r2SCAN with spin–orbit coupling predicts that La3NS3 (Pnma) has an electronic band gap at the r2SCAN+SOC level of 1.63 eV.

r2SCAN with spin–orbit coupling gives C12H18N4O2 (C2/c) an electronic band gap at the r2SCAN+SOC level of 3.74 eV.